compound  symmetry  case  functional  result
Sn2SSe2Te  P3m1  +1% biaxial strain in the (0001) plane  PBE+D3(BJ)  atomic volume 26 Å³/atom
GeSiO4  P63mc  -  HSE03  theoretical energy gap 5.7 eV
strontiofluorite (SrF2)  -  +2% biaxial strain parallel to (110), zero out-of-plane strain  PBEsol  theoretical E_g (direct) 6.721 eV
trigonal ordered PbZnS1.5Te0.5  P3m1  -  PET-OMat-S (machine-learned potential)  atomic volume 29 Å³/atom